DFT results

crystal	space group	case	functional	min. E_g^dir (G0W0+SOC, HSE06 start) [eV]	minimum direct gap minus fundamental gap (G0W0 on HSE06, with spin-orbit coupling) [eV]
wurtzite BeTe	P63mc	start: HSE06	G0W0 from HSE06 (with r2SCAN's spin-orbit coupling added)	3.87	0.67